First-principles data

Within r²SCAN+rVV10, trimethylindium adsorbed on a full inhibitor layer of (dimethylamino)trimethylsilane (bound by SiMe3(NMe2) + H* → SiC3H9* + C2H7N; 2.8 per nm²), less one molecule per cell, on amorphous SiO2 with 4.1 OH per nm² (1.45 nm² cell) (remark: one patch of a glass that a learned potential made; the slab has a lower form) is found to have a shortest distance from the molecule's In to the surface's O of 2.49 Å, a height of the precursor's In above the undisturbed layer's top heavy atom of 0.2 Å and a net Bader charge of the adsorbed molecule of -0.01 e.
Within r²SCAN-D4//ωB97X-D3(BJ), the reactant complex of the gas-phase oxygen transfer Rh(acac)(CO) + N2O → RhO(acac)(CO) + N2 (singlet; acac: acetylacetonate) (remark: not checked against measurements) is found to have an enthalpy at 298 K relative to the separated reactants of -111.2 kJ/mol.
HCl adsorbed on Mo(321) precovered with 9.0 Cl per nm² (1.11 nm² cell) was studied in rev-vdW-DF2, where its net Bader charge on the adsorbate equals -0.02 e, its work function change on adsorption equals 0.23 eV and its highest harmonic wavenumber of the adsorbate equals 2717 cm-1.
polar orthorhombic (Pca21) Hf0.5Zr0.5O2 with Gd on 6.25% of the cation sites and compensating vacancies on 1.56% of the O sites (single-domain (001) epitaxial film at -2% in-plane biaxial strain, single Hf15Zr15Gd2O63 SQS, 1 ∥ long axis, 3 ∥ polarization defined relative to the fluorite phase) was studied in DFT-LDA (remark: not checked against measurements), where its piezoelectric constant d33,f of a clamped film (along its normal) equals -3.01 pm/V.
Within r2SCAN meta-GGA, aluminum replacing rhodium at the intrinsic stacking fault on the (111) plane in rhodium (Rh) (Fm-3m) is found to have a Bader charge of Al (on the site nearest the fault plane) of 2.12 e, a distance from Al to its nearest atom (on the site nearest the fault plane) of 2.669 Å, a Bader charge of Al (far from the fault) of 2.12 e, a distance from Al to its nearest atom (far from the fault) of 2.673 Å and a relaxation volume (far from the fault) of -0.2 Å³.
O migration by the interstitial mechanism in V (Im-3m) was studied in PBEsol on rescaled r²SCAN geometries (remark: the same calculation in r2SCAN missed its lab check on diffusivities; run without spin, though r2SCAN would give the crystal moments), where its migration barrier for diffusion in three dimensions (without zero-point energy) equals 1.30 eV and its migration barrier for diffusion in three dimensions (with zero-point energy from r2SCAN) equals 1.27 eV.
Be at an W site in a-WN (avg. over sites) was studied in PBEsol on r²SCAN geometries (remark: not checked against measurements; a learned potential made the glass; some hops differ from the host atom's; only 2 sites gave a value; sites were chosen for an easy hop of the host's atom), where its binding energy to a neighbouring W vacancy (positive if they attract) equals 0.33 eV.
Within DFT-LDA, hexagonal wurtzite AlN having Zn on 18.8% of its cation sites and compensating vacancies on 6.25% of its N sites (zero stress, single Al39Zn9N45 SQS, monodomain state) (remark: the same calculation in r2SCAN+rVV10 missed its lab check) is found to have a piezoelectric constant d33 of 7.0 pm/V, a piezoelectric constant d31 of -2.9 pm/V, a piezoelectric constant d15 of -3.7 pm/V and a piezoelectric constant d33,f of a clamped film (along c) of 5.00 pm/V.
a free-standing (010) slab of polar orthorhombic (Pca21) ZrO2 with 6 cation layers ([001] polar axis, nitrogen replacing surface oxygen, 1 × (2 N for 3 O) per face per 27 Å²) was studied in one-shot HSE06 on r²SCAN+rVV10 orbitals and geometries (remark: this method missed its lab check; the k-mesh can miss a band edge), where its ionisation energy (from the bulk band edge, mean of both faces) equals 6.77 eV.
One He atom in hydrogenated amorphous silicon nitride (SiN:H) with 20% H (modelled as Si44N62H26) (at one cell's lowest site, centred 2.25 Å from the nearest atom of the undisturbed glass, closest contact He to H 2.29 Å) was studied in r²SCAN on r²SCAN+rVV10 geometries (remark: not checked against measurements; the glass is a bond-switching model), where its solution energy (from the free gas, negative if bound) equals 0.07 eV.
Within ωB97X-D3(BJ), gaseous CHFBrI⁻ (doublet, in loosely held pieces, anion of: bromofluoroiodomethane) is found to have a C-H distance of 1.097 Å, a C-F distance of 1.338 Å, a C-Br distance of 1.881 Å and a C-I distance of 3.778 Å.
Within r²SCAN with HSE06 band edges, Ta_i in beta-silicon carbide (remark: a lower state may be missing) is found to have a highest stable charge of 5 e and a lowest stable charge of 0.00 e.
Within B3LYP-D4/C-PCM, the first transition state in the aqueous cleavage of the Si-N bond of Si(NH2)2F-NHSiH3 (a cluster model of silicon nitride) by water (helped by F⁻) (3 further explicit waters, etchant at 1 mol/L, associative path; at this point: Si-O forms and H transfer) is found to have a Si-N distance (bond to the leaving group) of 1.717 Å, a magnitude of the imaginary frequency of 116 cm-1, a Si-O distance (forming bond) of 2.380 Å and an angle between the forming bond and the bond to the leaving group of 81 degrees.
Within HSE06 ΔSCF on r²SCAN+rVV10 geometries, a surface Zn atom (bonded to 3 O, and to Cl of the adsorbate; 1.6 Å below the adsorbate-free surface's top heavy atom; one of 2 alike) beside reacted MoO2Cl2 (split into ClMoO2 (on Ga and O) and Cl (on Zn)) on clean amorphous InGaZnO4 (adsorbate coverage of 0.86 per nm²) (remark: its lab check passed, but had no case like this; one small patch, and a learned potential made the glass; its calibration, in a metal, may not carry over; other products may be lower) is found to have a core-level Zn 2p3/2 binding energy (from the vacuum level of the adsorbate-free surface, calibrated to one measured line) of 1027.51 eV.
Within RPBE-D3//r²SCAN+rVV10, XeF2 adsorbed on bare anatase TiO2(101) (coverage 0.86 per nm², reacted: split into Xe (unbound) and 2 × F (on Ti), 2 Xe-F bonds opened) (remark: not checked against measurements; other products may be lower) is found to have a reactive adsorption energy from the gas (negative if exothermic) of -1.62 eV.
the reaction RhH(PF3)4(g) + 2 Al(CH3)2Cl(g) → RhAl(s) + Al(CH3)Cl2(g) + 4 PF3(g) + 2 CH3(g) + CH4(g) was studied in ωB97M-V with measured sublimation enthalpies and rev-vdW-DF2's formation energy of the solid (remark: this method missed its lab check), where its reaction enthalpy at 298 K equals 2.52 eV.
The recoil ejection of F from the surface of F-modified (100) Si (2×1 reconstruction, starting termination of one Cl per dimer atom, 3.4 F-for-Cl substitutions per nm²) (PKA: F with 1 F–Si bond to the surface, depth from topmost atom: 0.42 Å, direction: outward normal, cell: 1.18 nm², temperature: 0 K) was studied in r²SCAN+rVV10 on r²SCAN geometries (remark: the same calculation in r2SCAN missed its lab check on differences between elements' cohesive energies), where its frozen-atom removal energy (to take neutral F far away with every atom frozen) equals 5.79 eV.
Within transition-state theory on optB88-vdW//r²SCAN+rVV10, tetrakis(dimethylamido)hafnium adsorbed on a full inhibitor layer of trimethoxy(propyl)silane (bound by Si(nPr)(OMe)3 → SiC6H15O3* + ½ H2; 1.9 per nm²), less one molecule per cell, on bare (0001) face of ruthenium (1.57 nm² supercell) (remark: not checked against measurements; with estimated vibrations) is found to have a Arrhenius activation energy of molecular desorption (250 °C) of 1.70 eV, a log10 of the rate constant of molecular desorption in s⁻¹ (150 °C) of 3.3, a log10 of the rate constant of molecular desorption in s⁻¹ (250 °C) of 7.2 and a log10 of the rate constant of molecular desorption in s⁻¹ (350 °C) of 9.8.
Within ωB97M-V//ωB97X-D3(BJ), the gas-phase DEA reaction MoOCl2 + e⁻ → MoCl2⁻ + O (remark: not checked against measurements) is found to have a thermochemical threshold energy at 0 K of 4.17 eV.
the elementary step Sc(C2H5)I2* → Sc(C2H4)I2* + H* at the Al/Sc-terminated (111) surface of Al3Sc was studied in rev-vdW-DF2 (remark: this method missed its lab check; the barrier may be too low, as DFT didn't follow the whole path), where its activation barrier from the adsorbed reactant equals 0.77 eV.
a free-standing (100) film of 8 cation layers cut from rock salt (Fm-3m) MgO (2×2 cell, with 2 H2O taken up on each face per 35 Å² cell) was studied in one-shot HSE06 on r²SCAN+rVV10 orbitals and geometries (remark: not checked against measurements; sensitive to the arrangement of H; the k-mesh can miss a band edge), where its ionisation energy (mean of both faces) equals 6.46 eV, its electron affinity (mean of both faces) equals 1.33 eV and its theoretical band gap (counting any surface states) equals 5.13 eV.
Within transition-state theory on r²SCAN+rVV10, MoCl5 adsorbed on a full inhibitor layer of diethyl disulfide (bound by Et2S2 → 2 C2H5S*; 2.7 per nm²), less one molecule per cell, on bare (110) face of tungsten (1.48 nm² surface unit cell, gas-phase pressure of 10 Pa) (remark: not checked against measurements; the inhibitors move aside, over an unknown barrier; with estimated vibrations) is found to have a log10 of the equilibrium fractional coverage by the intact molecule, ignoring reactions (400 °C) of 0.0.
As_O in monoclinic gallium oxide (charge +2, spin 1/2, on the O site with 3 Ga at a mean 1.91 Å, about C1 symmetry, nucleus: Ga with 4 O at 1.82 to 1.89 Å, 3.06 Å from the atom with the most spin) was studied in HSE06 hybrid DFT (remark: this charge is never the stable one; the isotropic part lacks core polarization), where its isotropic ⁶⁹Ga hyperfine coupling a equals -22.7 MHz and its axial ⁶⁹Ga hyperfine coupling b (A∥ = a + 2b) equals 0.74 MHz.
copper (Cu) (Fm-3m) (uniaxial strain ⊥ (111), zero transverse strain) was studied in r2SCAN meta-GGA (remark: past the first instability in r2SCAN), where its lowest phonon frequency (over a small supercell's wavevectors without the translations, negative if imaginary, at 15.8% tensile strain) equals 1.02 THz and its lowest phonon frequency (over a small supercell's wavevectors without the translations, negative if imaginary, at 16.5% tensile strain) equals 0.80 THz.
h-BN-like ZnO with 33.3% Be substitution on the cation sublattice, layers constrained to be planar (zero stress, one Zn32Be16O48 special quasirandom structure (SQS)) was studied in r2SCAN meta-GGA (remark: not checked against measurements), where its energy relative to the wurtzite phase equals 205.1 meV per formula unit.
C on O's site next to interstitial Li in monoclinic HfO2 (P21/c) (in its lowest form at each charge) was studied in HSE06 hybrid DFT (remark: not checked against measurements), where its change in formation energy at a hydrostatic volume change of -1.5% (charge +1, Fermi level at the valence band top) equals 181 meV, its change in formation energy at a hydrostatic volume change of +1.5% (charge +1, Fermi level at the valence band top) equals -200 meV, its change in formation energy at -2% biaxial strain in the (001) plane (charge +1, Fermi level at the valence band top) equals -4 meV, its change in formation energy at +2% biaxial strain in the (001) plane (charge +1, Fermi level at the valence band top) equals -121 meV, its change in formation energy at -1% strain under uniaxial stress along [100] (charge +1, Fermi level at the valence band top) equals -28 meV and its change in formation energy at +1% strain under uniaxial stress along [100] (charge +1, Fermi level at the valence band top) equals 26 meV.
the exit-channel complex of the gas-phase SiHCl3 + AlH(CH3)2 → SiH2Cl2 + Al(CH3)2Cl ligand exchange (2S+1 = 1) was studied in r²SCAN-D4//ωB97X-D3(BJ) (remark: not checked against measurements), where its enthalpy at 298 K relative to the separated reactants equals -110.6 kJ/mol.
CCHC(CHC)CHC adsorbed on Co(0001) was studied in r²SCAN+rVV10//rev-vdW-DF2 (remark: the same calculation in rev-vdW-DF2 missed its lab check; its magnetic state may differ from rev-vdW-DF2's), where its formation energy (against CH4(g) and H2(g)) equals 10.12 eV.
Pd single atom on a free-standing 1H-WSe2 monolayer with a single O-for-Se substitution in the top Se layer was studied in r²SCAN+rVV10 (remark: not checked against measurements), where its barrier to pass through the sheet from where it lands (from above) equals 3.44 eV and its barrier to pass through the sheet from where it lands (from below) equals 3.62 eV.
CH4/fluorinated rutile-SnO2(110) (F_t 4.7 nm⁻², F_br 4.7 nm⁻²) (intact molecule, surface coverage 0.78 nm^-2) was studied in RPBE-D3//r²SCAN+rVV10 (remark: not checked against measurements; depends on the slab's thickness), where its adsorption energy (negative if bound) equals -0.14 eV.
Within HSE06 hybrid DFT, the O_i–O_i pair in bixbyite indium oxide (charge-state-specific ground-state geometry) (remark: not checked against measurements) is found to have a change in formation energy at a hydrostatic volume change of -1.5% (charge 0) of 271 meV, a change in formation energy at a hydrostatic volume change of +1.5% (charge 0) of -262 meV, a change in formation energy at -2% biaxial strain in the (001) plane in the most favourable orientation (charge 0) of 320 meV, a change in formation energy at +2% biaxial strain in the (001) plane in the most favourable orientation (charge 0) of -392 meV, a change in formation energy at -1% strain under uniaxial stress along [110] in the most favourable orientation (charge 0) of 18 meV and a change in formation energy at +1% strain under uniaxial stress along [110] in the most favourable orientation (charge 0) of -115 meV.
Within harmonic transition-state theory on rev-vdW-DF2, the dissociation of adsorbed HCOOH into adsorbed COOH and H on Ni(111) (remark: this method missed its lab check on barriers) is found to have a log10 of the forward rate constant in s⁻¹ (200 °C) of 8.0, a log10 of the forward rate constant in s⁻¹ (300 °C) of 8.8, a log10 of the forward rate constant in s⁻¹ (400 °C) of 9.3, a log10 of the backward rate constant in s⁻¹ (300 °C, per site at unit coverages) of 5.1 and a log10 of the reaction probability per collision from the gas (300 °C) of -2.0.